Computed values

compound & case & functional & atoms-in-molecules (AIM) charge of the reacting W atom at the transition state [e] & atoms-in-molecules (AIM) charge of the reacting C atom at the transition state [e] & atoms-in-molecules (AIM) charge of the reacting H atom at the transition state [e] \\
\hline
bare W(110) surface & reaction HfCp(NMe2)3 → C11H22HfN3* + H* (by C-H scission; HfCp(NMe2)3 = (cyclopentadienyl)tris(dimethylamido)hafnium) at a full inhibitor layer of CF3COOH (bound by CF3COOH → C2OF3* + O* + ½ H2; 3.4 per nm²), less one molecule per cell,, 1.48 nm² supercell & r²SCAN+rVV10 & 0.46 & 0.51 & -0.23 \\